* the reaction Ru(cod)(CO)3(g) + 8 HCOOH(g) → Ru(s) + 19 CO(g) + 14 H2(g), cod: 1,5-cyclooctadiene: RPBE//rev-vdW-DF2 (remark: this method missed its lab check, putting depositions too far uphill) ZPE-uncorrected reaction energy (electronic energies only) 19.12 eV, thermodynamic driving force as ΔG of reaction at 200 °C, each gas at 1 bar -0.79 eV, thermodynamic driving force as ΔG of reaction at 300 °C, each gas at 1 bar -4.14 eV, thermodynamic driving force as ΔG of reaction at 400 °C, each gas at 1 bar -7.51 eV